| Compound | Functional | Remark | Energy at the step's foot relative to the terrace [eV] |
|---|---|---|---|
| a single Ir adatom at a close-packed step of Cu(100) | r2SCAN+rVV10 | the adatom is metastable, as it's lower once it enters or rearranges the surface | -0.680 |
| a single Rh adatom at a B step (with a triangular microfacet), with Co in every second site of its edge, of Rh(111) | RPBE | the added element's arrangement is assumed | -0.758 |
| lone iridium adatom at a B step on Ir(111) whose edge has indium in every second site | RPBE | the adatom is metastable, as it's lower once it enters or rearranges the surface; the added element's arrangement is assumed | -0.898 |